First-principles data

When C4H10Br2CuN10 (space group P-1) (external pressure of 2 GPa) is calculated with r2SCAN+D3(BJ) (remark: doubtful), the CBM effective mass is 5.23 m_0.